Computed values

DFT-r2SCAN predicts that Sr2Pd2ZnAl (Ibam) has a ⟨q$_{Bader}$⟩(Sr) of 1.29 e, a ⟨q$_{Bader}$⟩(Pd) of -2.05 e, a ⟨q$_{Bader}$⟩(Zn) of 0.07 e and a ⟨q$_{Bader}$⟩(Al) of 1.45 e.